r²SCAN+rVV10 gives an orthorhombic (Pca2_1) Hf0.5Zr0.5O2(001) ferroelectric capacitor with O-terminated RuO2(100) electrodes at zero bias (8 cation planes thick, ordered alloy, rutile RuO2 strained to fit the film, abrupt single-domain model, polarization counted from cubic fluorite, with 1 O added for each outermost cation at its top interface, polarized away from the top interface, at the interface that the polarization points away from) (remark: not checked against measurements; the film reconstructed here) an areal density of O-O bonds of 3.8 per nm², a shortest length of O-O bonds of 1.43 Å and a mean length of O-O bonds of 1.45 Å.